Simulation summary

1. filled skutterudite UFe₄P₁₂: r²SCAN VB effective density of states at 300 K 1.1e+19 per cm³, VB1–VB2 splitting in the spin channel of the VBM 0.07 eV, magnitude of the VBM offset between spin channels 0.06 eV
2. Rb₅PTe (P4/mmm): r2SCAN+rVV10 shifted to the HSE06 gap calculated blueshift of the absorption onset from the bandgap 0.30 eV, lowest photon energy with direct absorption coefficient α_dir ≥ 10 μm⁻¹ 2.30 eV, direct optical absorption coefficient α at λ = 589 nm 7.2 per μm, theoretical maximum power conversion efficiency of a 0.5 μm thick solar cell from direct absorption 18.1 %
3. Li8USe6 (R-3): r2SCAN shifted to the HSE06 gap refractive index for 589 nm light polarised normal to the c axis 2.18, index of refraction for c-polarized light (589 nm) 2.21
4. Ba₅PtAg (P2₁/m): r²SCAN density of electronic states at εF 0.91 per eV per atom
5. ordered W₀.₅Mo₀.₅Rh₃ (P6̄m2): r²SCAN calculated E_gap with SO coupling 0.00 eV
6. Cs4ThNp3Se8 (R-3m): r2SCAN+rVV10 5p orbital population per Cs atom (occupied states) 6.0, normalized first moment of the occupied Cs 5p projected density of states about EF -10.49 eV, 6d orbital population per Th atom (occupied states) 2.4, 5f orbital population per Th atom (occupied states) 0.6, normalized first moment of the occupied Th 5f projected density of states about EF -3.28 eV, 6d orbital population per Np atom (occupied states) 1.9
7. Nb₂Ru₃Al (Cmmm): r²SCAN ε″ (interband, 0.5 eV) 42, ε″ (interband, 0.75 eV) 31, ε″ (interband, 1 eV) 27, ε″ (interband, 1.25 eV) 25, ε″ (interband, 1.5 eV) 27, ε″ (interband, 2 eV) 25
8. Y₅Co₂Ag₂ (P1̄): r²SCAN mean Y Bader volume 18.0 Å³, mean Co Bader volume 27.0 Å³, mean Ag Bader volume 33.9 Å³